DFT results

BeInF5 (space group #62) | r2SCAN+rVV10 | hole mass in the heaviest direction: 10.64 mₑ | holes' distance to the next band at their edge: 0.04 eV | electrons' least distance to the next band, among the states near their edge: 1.25 eV | holes' least distance to the next band, among the states near their edge: 0.00 eV | distance from the electrons' edge to the other spin's: 0.00 eV | distance from the holes' edge to the other spin's: 0.00 eV
iodine pentafluoride (IF5) (space group #79) | r2SCAN meta-GGA | hole mass in the heaviest direction: 28.12 mₑ | holes' distance to the next band at their edge: 1.08 eV | electrons' least distance to the next band, among the states near their edge: 0.92 eV | holes' least distance to the next band, among the states near their edge: 0.92 eV